Na2PbAt4 (space group Cmmm) by r2SCAN+rVV10 shifted to the HSE06 gap => photon energy at which the direct absorption coefficient reaches 1 μm⁻¹ 3.13 eV, calculated absorption onset relative to the band gap 0.21 eV, photon energy at which the direct absorption coefficient reaches 10 μm⁻¹ 3.49 eV, direct absorption coefficient at 589 nm 0.00 per μm, ideal solar conversion efficiency of a 0.5 micron thick PV cell without phonon-assisted absorption 2.9 %
HfPd5Pt6 (space group P2/m) by r2SCAN meta-GGA => occupation n_5d per Hf atom 2.8, occupied Hf 5d band center relative to the Fermi level -3.62 eV, occupation n_4d per Pd atom 9.3, occupied Pd 4d band center relative to the Fermi level -2.78 eV, occupation n_5d per Pt atom 9.0, occupied Pt 5d band center relative to the Fermi level -3.17 eV
La2RhGa3 (space group Cm) by r2SCAN meta-GGA => formation energy from the elements -0.77 eV/atom
C14H13NOS (space group P21) by r2SCAN+rVV10 => V/N 9.1 A^3/atom
C14H24AuKN2O6S2 (space group P-1) by r2SCAN+rVV10 => average K Bader charge 0.89 e, average Au Bader charge 0.12 e, average C Bader charge 0.52 e, average O Bader charge -1.13 e, average N Bader charge -1.32 e, average H Bader charge 0.03 e
Fe3Co2 (space group P4/mmm) by r2SCAN meta-GGA => log-log slope of magnetic moment versus volume 0.42, bulk modulus of elasticity 195 GPa
C9H9ClCuN5 (space group P-1) by r2SCAN+rVV10 => calculated smallest direct gap 2.59 eV
NiRh2Te2 (space group Ibam) by r2SCAN meta-GGA => σ_abs/V for a small spherical nanoparticle in water at λ = 400–700 nm 15 μm²/μm³, σ_abs/V for a small spherical nanoparticle in water at λ = 700–1350 nm 4.1 μm²/μm³